DFT results

| Formula | Space group | System | Method | Remark | Shortest distance from Ba to its first shell of neighbours [Å] | Longest distance from Ba to its first shell of neighbours [Å] |
|---|---|---|---|---|---|---|
| BaAl2O4 | C2 | -1.2% uniaxial strain along [001] | PBEsol | doubtful | 2.679 | 3.540 |
| rhombohedral BaBiO3 | - | - | r2SCAN | doubtful: two programs disagree under PBEsol | 2.728 | 2.728 |